Calculated properties

Crystal, Space group, Method, Result
Heusler TiRu₂Ga, Fm-3m, SCAN, DOS within ~0.2 eV of EF 0.776 states/eV per atom; average Fermi velocity 3.509 10⁵ m/s
AlGa₂P₂Sb, Cm, PET-OMAD-S (machine-learned potential), bulk modulus B 68 GPa